DFT results

| crystal | case | theory | remark | result |
|---|---|---|---|---|
| amorphous-phase InGaZnO4 | Ga atom (neighbours O at 1.81, 1.81, 1.86 and 1.88 Å; nearest metal Ga at 2.85 Å; 2.46 Å from the defect) at interstitial H (charge 0; as H on metal; nearest metals Zn at 2.0 Å, Ga at 2.5 Å, Zn at 2.6 Å, Ga at 2.8 Å and Ga at 3.2 Å) | LAK on r2SCAN geometries | a learned potential made the glass; the structure isn't a minimum in HSE06; this form is never the stable one in HSE06 | s contribution to the local spin moment in the PAW sphere -0.003 electrons; spin-up minus spin-down p occupancy of the atom's PAW sphere -0.003 electrons; d spin density integrated over the atom's PAW sphere 0.003 electrons |
| clean Si(001)-2×1 | reaction Ga(CH3)3(g) → Ga(CH3)2* + CH3* (dissociative adsorption; the two halves go to the two atoms of one dimer) at whichever two nearby dimer atoms give the lowest path (bare Si and bare Si), 2.36 nm² cell | HSE06-D3(BJ)//r2SCAN+rVV10 | not checked against measurements | reactant adsorption energy (negative if bound) -0.55 eV; energy of the product relative to the separated reactants -2.98 eV |
| polar orthorhombic zirconia | silver in an interstitial position, using elemental reference phases for the atomic chemical potentials | rev-vdW-DF2 with HSE06 band edges | a lower state may be missing; not checked against measurements | defect formation energy E^f for a mid-gap Fermi level 5.36 eV; equilibrium charge state for a mid-gap Fermi level 1 e |
| amorphous multicomponent oxide with In, Ga and Zn cations in a mole ratio of 1:3:2 | O atom (bonded to 1 In and 2 Ga; 3.02 Å from the defect) at interstitial H (charge -1; as H on metal; nearest metals Ga at 1.6 Å, Ga at 2.5 Å, Zn at 2.8 Å, Zn at 2.9 Å and Zn at 3.4 Å) | HSE06 on r2SCAN geometries | such values missed their lab check; a learned potential made the glass; usually not the lowest form at this charge; includes a lasting rearrangement of the glass | oxygen-17 quadrupolar coupling C_Q 6.10 MHz |
| CH3CHCH2 adsorbed on Al-terminated θ-CuAl2(001) | - | r2SCAN+rVV10//rev-vdW-DF2 | the same calculation in rev-vdW-DF2 missed its lab check | surface binding energy of the adsorbate, Eb (negative if bound) -1.31 eV; formation energy relative to CH4(g) and H2(g) 1.86 eV |
| aqueous Si–C hydrolysis by H2O in SiC or SiCO modeled as a Si(OH)3-CH2SiH3 cluster | 1 further explicit water, in pure water, direct path with no adduct | LC-ωPBE-D3(BJ)/SMD//B3LYP-D4 | this method missed its lab check | effective activation Gibbs energy at 25 °C (maximum rise above the lowest preceding minimum, reactants included) 201.5 kJ/mol; log10 of the Eyring rate constant per bond (s⁻¹) in pure water at 25 °C -22.5 |
| free-standing rutile (P42/mnm) SnO2(101) slab with 6 cation layers | 1 NH3 adsorbed on each surface per 27 Å² cell | r2SCAN+rVV10 | the same calculation in HSE06 missed its lab check; sensitive to the arrangement of H; the k-mesh can miss a band edge | depth of the bulk valence band maximum below the average of the two surface vacuum levels 5.32 eV |
| amorphous SiO2 with 4.1 OH per nm² | reaction O-H* + MoO2Cl2 → O-MoO2Cl* + HCl at a full inhibitor layer of (dimethylamino)trimethylsilane (bound by SiMe3(NMe2) + H* → SiC3H9* + C2H7N; 2.8 per nm²), less one molecule per cell,, 1.45 nm² cell, gas at 10 Pa | transition-state theory on optB88-vdW//r2SCAN+rVV10 | not checked against measurements; one patch of a glass that a learned potential made; the slab has a lower form; with estimated vibrations | log10(net TOF / s⁻¹) at 250 °C, without competing reactions -1.9; log10(net TOF / s⁻¹) at 400 °C, without competing reactions -1.5; log10(net TOF / s⁻¹) at 550 °C, without competing reactions -1.2 |